Simulation summary

Calculations on magnesium metavanadate (space group #12) with HLE17 (remark: doubtful: this method may have relaxed the cell to another structure than the given one) yield a computed band gap of 2.60 eV.